Simulation summary

crystal	theory	remark	result
amorphous Ge17Te45Se38	r2SCAN with HSE06's shift	a learned potential made the glass; this method failed a lab check: Tauc gap, between like materials	calculated Tauc gap 0.882 eV
amorphous Ta$_{0.48}$Al$_{0.27}$Hf$_{0.25}$O$_{2.105}$	r²SCAN	a learned potential made the glass	static dielectric constant 15.5